Calculated properties

Crystal & Symmetry & Functional & Energy of mixing from CsPbBr3 and CsCdBr3 in the Pm-3m structure [meV/atom] \\
\hline
PbCdCs2Br6 & P4/mmm, No. 123 & r2SCAN & 1.913 \\